BaSbSi (space group P-6m2, no. 187), lattice fixed to that of BaGeSi | GGA-PBEsol | electronic DOS in a window of about ±0.2 eV centered on the Fermi energy: 0.513 states/eV per atom | free-carrier plasma energy averaged over all directions: 5.867 eV | basal-plane Drude plasma energy ħω_p: 6.749 eV | Drude plasma frequency for light polarized along c: 3.488 eV | bulk resistivity × MFP, directional mean: 12.34 10⁻¹⁶ Ω m² | ρ0λ within the basal plane: 9.717 10⁻¹⁶ Ω m²